Simulation summary

LiNbIrGa (F-43m) was studied in PBEsol, where its volume equals 14.2 Å3/atom.